Formula	Symmetry	Case	Theory	Cell volume per atom [Å3/atom]
NbTaN2	P3m1, no. 156	uniaxial [11-20] strain of +1%	PBEsol	10.5
ReTaS4	P-6m2, no. 187	P = 1 GPa	r2SCAN+rVV10	18.3